Task: estimate the the study of adsorption in HSE06+D4 (starting from r²SCAN+rVV10's structures) result for the (11-20) surface of Al2SbP (R3m).
Answer: adsorption energy of O by HSE06+D4 -0.14 eV

Task: estimate the DFT-r2SCAN result for an antiperovskite Sr₃SnO(1 0 0) slab.
Answer: surface energy 0.86 J/m²